{"compound": "scandium titanium nitride ScTi₂N₂", "space_group": "Immm, #71", "system": "(010)-oriented surface, 8.2 Å thick", "method": "HSE06", "N(E) within ~0.2 eV of E_F [states/eV per atom]": 0.309}
{"compound": "Ti₂IrRh intermetallic", "space_group": "Cmcm, #63", "system": "(001)-oriented surface, 6.4 Å thick", "method": "r²SCAN", "average nearest-neighbour interatomic distance [Å]": 2.563, "distance between the top and bottom atomic planes of the slab [Å]": 4.318, "minimum interatomic distance [Å]": 2.512}
{"compound": "Cs₂AgAuCl₄F₂", "space_group": "Fmmm, #69", "method": "AM05", "remark": "doubtful: it includes the strain energy of another functional's geometry", "ΔE_mix vs. I4/mmm Cs₂AgAuF₆ and I4/mmm Cs₂AgAuCl₆ [meV per atom]": 12.86}
{"compound": "Ba₃Ca₃AsP₅", "space_group": "R3, #146", "method": "HSE06", "θ_D from the mean sound velocity [K]": 298.4}
{"compound": "vanadium telluride VTe₃", "space_group": "P2₁/m, #11", "method": "vdW-DF-C09", "remark": "doubtful: it includes the strain energy of another functional's geometry", "formation energy from the elements [eV per atom]": -0.17}
{"compound": "Fe₂CoPd₃ intermetallic", "space_group": "P4/mmm, #123", "system": "(110)-oriented surface, 7.5 Å thick", "method": "v2-sregTM", "calculated E_gap [eV]": 0.00}
{"compound": "ordered PtS₀.₄Se₀.₆Te", "space_group": "P3m1, #156", "system": "bismuth-on-tellurium substitution (site 4 of 5), 1 out of 15", "method": "optB88-vdW", "remark": "doubtful: it includes the strain energy of another functional's geometry", "substitution energy E_sub [eV]": 0.01}
{"compound": "AgAl₆ intermetallic", "space_group": "I4/mmm, #139", "system": "(001)-oriented surface, 13.7 Å thick", "method": "PBEsol", "E_surf [J/m2]": 1.24}
{"compound": "As₂SSe₂", "space_group": "C2/m, #12", "system": "tellurium-on-selenium substitution (3-fold site), 1 out of 12", "experiment": "undoped As2SSe2 (amorphous): optical gap 1.62 eV (298 K, photon energy where absorption coefficient is about 8 cm-1, optical transmission)", "method": "rMGGAC", "calculated largest gap near E_F [eV]": 1.106, "calculated occupied-unoccupied gap [eV]": 1.106}
{"compound": "Ta2V3Cu", "space_group": "R-3m", "method": "HSE06", "calculated E_gap [eV]": 0.00}
{"compound": "lanthanum gold silicide LaAuSi", "space_group": "P6̄m2, #187", "method": "PBEsol", "cell volume per atom [Å3/atom]": 22.6}
{"compound": "potassium lithium nickel oxide KLi₂NiO₂", "space_group": "I4/mmm, #139", "method": "PBEsol", "length of lattice vector a [Å]": 4.067, "lattice constant c [Å]": 9.144, "density [g/cm³]": 3.155, "average nearest-neighbour interatomic distance [Å]": 2.048, "average distance from Li to its 4 nearest neighbors [Å]": 2.101}